DFT results

* cubic La2RuCu [Fm-3m]: r2SCAN states at the Fermi level 0.66 per eV per atom
* trigonal PbBiIO6 [P312]: HSE06 calculated band gap 3.0 eV
* cubic KCaCoH6 [F-43m]: r2SCAN electron density of states mass 1.8 m_e, effective density of conduction states at 300 K 5.8e+19 per cm³, distance to the next conduction band 2.13 eV, distance to the next valence band 0.00 eV
* Li4GaSbO6 [C2]: r2SCAN mean Bader basin volume (Li) 3.0 Å³, mean Bader basin volume (Ga) 6.9 Å³, mean Bader basin volume (Sb) 8.7 Å³, mean Bader basin volume (O) 13.7 Å³
* hexagonal Mg3PdIn3 [P63/mmc]: r2SCAN interband ε2 (3 eV) 7.8, interband ε2 (5 eV) 2.7
* rhombohedral Y2SnAt2 [R-3m]: r²SCAN+rVV10 shifted to the HSE06 gap calculated onset above band gap 0.58 eV, onset of direct absorption at 10 per μm 0.96 eV, direct absorption at 589 nm 21 per μm, efficiency of an ideal solar cell 0.5 μm thick by direct absorption 5.2 %
* tetragonal BaIr4Ge6 [I-42m]: r2SCAN reflectance (450 nm) 48 %, reflectance (550 nm) 46 %, reflectance (633 nm) 48 %, reflectance (650 nm) 48 %
* orthorhombic Mg6Ag5 [Immm]: r2SCAN bulk modulus 61 GPa
* orthorhombic K2IrCl5·H2O [Pnma]: r2SCAN elastic constant (C44) 11.8 GPa, elastic constant (C55) 11.1 GPa, elastic constant (C66) 9.9 GPa
* monoclinic GaSe2 [Pm]: r²SCAN+rVV10 volume 25 Å³/atom
* orthorhombic Y3Sb2S [Immm]: r²SCAN+rVV10 resistivity times mean free path along worst axis 27.4 ×10⁻¹⁶ Ω m²
* tetragonal Cr2VO5 [I41/amd]: r²SCAN+U electron mass (in the ab plane) 1.4 m_e, electron mass (along c) 1.9 m_e